Computed values

Ti3Cu2 [I4/mmm]; mBEEF; formation energy from the elements: -0.1 eV/atom
RuSi2Zr [#166]; r²SCAN; formation energy from the elements: -0.7 eV/atom
AlAuIn2O6 [#2]; MACE-MPA-0 (machine-learned potential); formation energy from the elements: -1.6 eV/atom
As3In4P [#8]; HSE06; formation energy from the elements: -0.3 eV/atom
Hf3MgN [#221]; mBEEF; formation energy from the elements: -0.7 eV/atom
Ga2S4Se [#12]; rVV10; formation energy from the elements: -0.5 eV/atom
In2STe2 [#9]; r²SCAN; formation energy from the elements: -0.5 eV/atom
Ti2Si3C5 [R3m]; PET-OMAD-S (machine-learned potential); formation energy from the elements: -0.1 eV/atom